Computed values

monoclinic HfO2 [P21/c], Br on O's site, charge +2, spin 1/2, on the O site with 3 Hf at a mean 2.08 Å, about C1 symmetry, nucleus: O with 4 Hf at 2.17 to 2.28 Å, 4.89 Å from the atom with the most spin
functional: r2SCAN on HSE06 geometries
remark: this charge is never the stable one
¹⁷O quadrupole coupling constant: -0.64 MHz
spin density integrated over the atom's Voronoi cell: 0.033 electrons

alpha-aluminum oxide, (Ca_Al + Zr_Al) complex, charge -1, spin 1/2, about C3 symmetry, nucleus: O with 4 Al at 1.83 to 1.99 Å, 4.36 Å from the atom with the most spin, mean of 3 alike
functional: r2SCAN on HSE06 geometries
¹⁷O quadrupole coupling constant: 2.04 MHz
spin density integrated over the atom's Voronoi cell: 0.001 electrons